r2SCAN+rVV10 run on tetragonal Rb2AuHCl6 [I4/mmm], Mössbauer signal from 197Au nuclei finished: Mössbauer quadrupole splitting of gold = -0.38 mm/s, EFG tensor eigenvalue V_zz for Au = -3.62 ×10²¹ V/m², EFG asymmetry parameter η at the Au site = 0.00
r2SCAN meta-GGA run on hexagonal Ti3NiIr2Al3 [P-62m], Mössbauer signal from 193Ir nuclei finished: Mössbauer quadrupole splitting of iridium = 4.31 mm/s, EFG tensor eigenvalue V_zz for Ir = 27.9 ×10²¹ V/m², EFG asymmetry parameter η at the Ir site = 0.00
r2SCAN+rVV10 run on orthorhombic K5AuO2At2 [Pbam], Mössbauer signal from 197Au nuclei finished: Mössbauer quadrupole splitting of gold = -5.69 mm/s, EFG tensor eigenvalue V_zz for Au = -53.5 ×10²¹ V/m², EFG asymmetry parameter η at the Au site = 0.12
r2SCAN meta-GGA run on ZrIrAl [Pnma], 193Ir Mössbauer spectrum finished: Mössbauer quadrupole splitting of iridium = 4.72 mm/s, EFG tensor eigenvalue V_zz for Ir = 27.9 ×10²¹ V/m², EFG asymmetry parameter η at the Ir site = 0.78
r2SCAN meta-GGA run on Ca3Au2Sn4 [C2/m], 197Au Mössbauer spectrum finished: Mössbauer quadrupole splitting of gold = 2.47 mm/s, EFG tensor eigenvalue V_zz for Au = 22.7 ×10²¹ V/m², EFG asymmetry parameter η at the Au site = 0.38
r2SCAN meta-GGA run on La2CoIr [Amm2], 193Ir Mössbauer spectrum finished: Mössbauer quadrupole splitting of iridium = 3.53 mm/s, EFG tensor eigenvalue V_zz for Ir = 20.4 ×10²¹ V/m², EFG asymmetry parameter η at the Ir site = 0.89
r2SCAN+rVV10 run on orthorhombic Rb5AuOBr2 [Cmcm], Mössbauer signal from 197Au nuclei finished: Mössbauer quadrupole splitting of gold = -0.74 mm/s, EFG tensor eigenvalue V_zz for Au = -6.97 ×10²¹ V/m², EFG asymmetry parameter η at the Au site = 0.19
r2SCAN+rVV10 run on EuYAuTe3 [Cmcm], 197Au Mössbauer spectrum finished: Mössbauer quadrupole splitting of gold = 0.71 mm/s, EFG tensor eigenvalue V_zz for Au = 6.35 ×10²¹ V/m², EFG asymmetry parameter η at the Au site = 0.61
r2SCAN meta-GGA run on IrPd2Zn4 [I4/mmm], 193Ir Mössbauer spectrum finished: Mössbauer quadrupole splitting of iridium = 1.89 mm/s, EFG tensor eigenvalue V_zz for Ir = 12.2 ×10²¹ V/m², EFG asymmetry parameter η at the Ir site = 0.00
r2SCAN meta-GGA run on Sr2Rh4IrSn3 [P-4m2], 193Ir Mössbauer spectrum finished: Mössbauer quadrupole splitting of iridium = 1.37 mm/s, EFG tensor eigenvalue V_zz for Ir = 8.85 ×10²¹ V/m², EFG asymmetry parameter η at the Ir site = 0.00
r2SCAN meta-GGA run on monoclinic Ba2Au2HgH6 [C2/m], Mössbauer signal from 197Au nuclei finished: Mössbauer quadrupole splitting of gold = 8.22 mm/s, EFG tensor eigenvalue V_zz for Au = 71.2 ×10²¹ V/m², EFG asymmetry parameter η at the Au site = 0.74
r2SCAN meta-GGA run on hexagonal Zr3Pt2AuZn3 [P-62m], Mössbauer signal from 197Au nuclei finished: Mössbauer quadrupole splitting of gold = 2.14 mm/s, EFG tensor eigenvalue V_zz for Au = 20.2 ×10²¹ V/m², EFG asymmetry parameter η at the Au site = 0.00
r2SCAN meta-GGA run on tetragonal Dy5Au2Sb [I4/mcm], Mössbauer signal from 197Au nuclei finished: Mössbauer quadrupole splitting of gold = -1.84 mm/s, EFG tensor eigenvalue V_zz for Au = -16.0 ×10²¹ V/m², EFG asymmetry parameter η at the Au site = 0.75
r2SCAN meta-GGA run on orthorhombic Ni2AuAl [Pmmn], Mössbauer signal from 197Au nuclei finished: Mössbauer quadrupole splitting of gold = 0.62 mm/s, EFG tensor eigenvalue V_zz for Au = 5.65 ×10²¹ V/m², EFG asymmetry parameter η at the Au site = 0.51
r2SCAN meta-GGA run on orthorhombic La5Pd2Au2 [Cmce], Mössbauer signal from 197Au nuclei finished: Mössbauer quadrupole splitting of gold = -2.17 mm/s, EFG tensor eigenvalue V_zz for Au = -19.1 ×10²¹ V/m², EFG asymmetry parameter η at the Au site = 0.66
r2SCAN+rVV10 run on orthorhombic AuScSnSe3 [Pnma], Mössbauer signal from 197Au nuclei finished: Mössbauer quadrupole splitting of gold = -4.30 mm/s, EFG tensor eigenvalue V_zz for Au = -40.5 ×10²¹ V/m², EFG asymmetry parameter η at the Au site = 0.07